According to DFT (PBEsol), hexagonal Zr₃OsGa₅ in P6̄2m has a density of 8.75 g/cm³ and a states at Fermi level of 0.27 per eV per atom.